{"compound": "W2S3Se", "space_group": "Pmc21", "method": "LDA", "remark": "doubtful: it includes the strain energy of another functional's geometry", "ΔE relative to the Pmm2 configuration [meV/atom]": -2.161}
{"compound": "orthorhombic ordered Ga₀.₇₅Al₀.₂₅As₀.₂₅P₀.₅Sb₀.₂₅", "space_group": "#38", "method": "WC", "remark": "doubtful: it includes the strain energy of another functional's geometry", "ΔE relative to the Pmm2 configuration [meV/atom]": -10.42}
{"compound": "monoclinic AgCd₂AlTe₄", "space_group": "#6", "method": "MACE-MPA-0 (machine-learned potential)", "ΔE relative to the Pmm2 configuration [meV/atom]": -13.31}
{"compound": "cubic ordered Ba₀.₅Sr₀.₅TiO₃", "space_group": "#225", "method": "optB88-vdW", "remark": "doubtful: the cells may differ in a second way, such as a distortion that only some of them made, so their differences needn't come from the stated change", "ΔE relative to the Pmm2 configuration [meV/atom]": 9.413}
{"compound": "monoclinic ordered MoS₁.₅Se₀.₅", "space_group": "#10", "method": "PET-MAD-S 1.6+D3(BJ) (machine-learned potential)", "ΔE relative to the Pmm2 configuration [meV/atom]": -0.331}
{"compound": "orthorhombic ordered In₀.₅Al₀.₂₅Ga₀.₂₅As₀.₇₅Sb₀.₂₅", "space_group": "#38", "system": "Amm2 order with 50% unlike pairs", "method": "AM05", "remark": "doubtful: it includes the strain energy of another functional's geometry", "ΔE relative to the Pmm2 configuration [meV/atom]": 8.351}
{"compound": "monoclinic ordered AlP₀.₂₅As₀.₅Sb₀.₂₅", "space_group": "#6", "method": "PBE0", "remark": "doubtful: it includes the strain energy of another functional's geometry", "ΔE relative to the Pmm2 configuration [meV/atom]": 5.327}
{"compound": "orthorhombic ordered Sn₀.₇₅Ge₀.₂₅O₂", "space_group": "#47", "method": "rigid-ion Morse (force field)", "ΔE relative to the Pmm2 configuration [meV/atom]": 7.002}
{"compound": "orthorhombic ordered In₀.₇₅Al₀.₂₅P₀.₅As₀.₅", "space_group": "#42", "system": "Amm2 order with 50% unlike pairs", "method": "GGA-PBEsol", "ΔE relative to the Pmm2 configuration [meV/atom]": -5.415}
{"compound": "W3MoSe8", "space_group": "P63/mmc", "method": "PBE+D3(BJ)", "ΔE relative to the Pmm2 configuration [meV/atom]": -0.413}
{"compound": "monoclinic ordered Mg₀.₂₅Hg₀.₅Zn₀.₂₅Se", "space_group": "#5", "method": "LAK", "remark": "doubtful: it includes the strain energy of another functional's geometry", "ΔE relative to the Pmm2 configuration [meV/atom]": -0.465}
{"compound": "orthorhombic ordered PbS₀.₂₅Se₀.₇₅", "space_group": "#74", "method": "GGA-PBEsol", "ΔE relative to the Pmm2 configuration [meV/atom]": -0.850}
{"compound": "monoclinic ordered Sc₀.₅In₀.₂₅Ga₀.₂₅N", "space_group": "#5", "method": "r²SCAN", "remark": "doubtful: it includes the strain energy of another functional's geometry", "ΔE relative to the Pmm2 configuration [meV/atom]": 0.944}
{"compound": "monoclinic ordered Ga₀.₇₅Al₀.₂₅As", "space_group": "#7", "method": "optB86b-vdW", "remark": "doubtful: it includes the strain energy of another functional's geometry", "ΔE relative to the Pmm2 configuration [meV/atom]": -0.007}
{"compound": "orthorhombic Pb₂HfSnO₆", "space_group": "#38", "method": "MACE-MPA-0 (machine-learned potential)", "ΔE relative to the Pmm2 configuration [meV/atom]": -3.402}
{"compound": "orthorhombic In₃P₂As", "space_group": "#44", "method": "rSCAN", "remark": "doubtful: it includes the strain energy of another functional's geometry", "ΔE relative to the Pmm2 configuration [meV/atom]": -1.257}